| Compound | Symmetry | Case | Functional | Remark | Result |
|---|---|---|---|---|---|
| In3GaP4 | Cmmm | - | r2SCAN | - | density of states within about 0.2 eV of the Fermi level 0.506 states/eV per atom |
| RuCoAl2 | Fm-3m | - | LDA | doubtful | density of states within about 0.2 eV of the Fermi level 0.538 states/eV per atom |
| Ag3CuNi2Sn2 | Pm | under +6.75% shear between [100] and [010] | PBE | - | density of states within about 0.2 eV of the Fermi level 0.430 states/eV per atom |
| BaNi2P2 | I4/mmm | using the BaIr2P2 cell parameters | revPBE | - | density of states within about 0.2 eV of the Fermi level 0.819 states/eV per atom |
| NiCoO2 | R-3m | +2.25% biaxial strain in the (0001) plane | r2SCAN | doubtful | density of states within about 0.2 eV of the Fermi level 0.219 states/eV per atom |
| CuAu3 | Pm-3m | - | PBEsol | doubtful | density of states within about 0.2 eV of the Fermi level 0.315 states/eV per atom; mean Fermi velocity 8.191 10⁵ m/s |
| hcp Fe | P6_3/mmc | - | r2SCAN | - | density of states within about 0.2 eV of the Fermi level 1.151 states/eV per atom; mean Fermi velocity 3.842 10⁵ m/s |
| CoCuAl3 | I4mm | - | PBEsol | - | density of states within about 0.2 eV of the Fermi level 0.382 states/eV per atom |
| TaNiAl2 | I4/mmm | using the TaNiGa2 cell parameters | PBE | - | density of states within about 0.2 eV of the Fermi level 1.006 states/eV per atom; mean Fermi velocity 2.302 10⁵ m/s; largest spin moment on one atom 0.000 μB |
| Ba2TiMnO6 | P4/mmm | - | PBE | not the ground state; doubtful | density of states within about 0.2 eV of the Fermi level 0.179 states/eV per atom; spin polarisation near the Fermi level 77.12 % |
| CaIn2Si2 | P4mm | (001) plane strained biaxially by +1% | PBE+D3 | doubtful | density of states within about 0.2 eV of the Fermi level 0.176 states/eV per atom |
| RuCo | Cmmm | - | r2SCAN | - | density of states within about 0.2 eV of the Fermi level 0.988 states/eV per atom; mean Fermi velocity 4.752 10⁵ m/s; spin polarisation near the Fermi level -29.80 %; largest spin moment on one atom 2.118 μB |
| CoNiC2 | P4/mmm | using the CoNiB2 cell parameters | AM05 | - | density of states within about 0.2 eV of the Fermi level 0.651 states/eV per atom; mean Fermi velocity 4.311 10⁵ m/s; spin polarisation near the Fermi level -13.24 %; largest spin moment on one atom 0.704 μB |
| MoPtTe4 | P-6m2 | - | rVV10 | - | density of states within about 0.2 eV of the Fermi level 0.489 states/eV per atom |
| LiGaTe2 | - | sheet, on the lattice of InGaTe2 | PBEsol | - | density of states within about 0.2 eV of the Fermi level 0.806 states/eV per atom |
| CdPbAs2 | P-4m2 | at 8 GPa | LDA | - | density of states within about 0.2 eV of the Fermi level 0.127 states/eV per atom |